Crystal  Space group  System  Method  Remark  Result
ZnHgO2  C2/c  -  SevenNet-0 (machine-learned potential)  -  formation enthalpy -0.78 eV per atom
orthorhombic intermetallic AlW2Ti  Imm2  -  EAM (force field)  doubtful: it relaxed to a cell whose proportions differ from the given one's by over 8%  mean atomic volume 16.8 A^3/atom
tetragonal intermetallic BaMg2Bi2  I4/mmm  -  sX-LDA  -  calculated band-gap energy 0.26 eV
orthorhombic calcium mercury fluoride Ca2HgF6  Immm  -  r²SCAN  without LO-TO splitting  maximum zone-center phonon frequency (no LO-TO splitting) 377 cm^-1
Ba3V2O8  R-3m  -1.5% biaxial strain in the (0001) plane, other dimensions held  GGA-PBEsol  -  lowest q = 0 optical phonon frequency ν_opt (minus sign if imaginary) 37.49 cm^-1; ⟨ε∞⟩ 4.108; n∞ (orientational average) 2.027; optical birefringence (extraordinary minus ordinary) 0.012
monoclinic P2Se  P2_1/m  (001) plane strained biaxially by +0.75%  r2SCAN+D3(BJ)  -  lowest q = 0 optical phonon frequency ν_opt (minus sign if imaginary) 79.43 cm^-1
orthorhombic ordered In0.2Ga0.2Al0.6Sb  Imm2  -  PET-OMat-S (machine-learned potential)  without LO-TO splitting  maximum zone-center phonon frequency (no LO-TO splitting) 321 cm^-1
trigonal ordered Sn0.25Ge0.625Si0.125  P3m1  +1.5% uniaxial deformation along [0001]  PET-OMat-S (machine-learned potential)  -  lowest q = 0 optical phonon frequency ν_opt (minus sign if imaginary) 39.14 cm^-1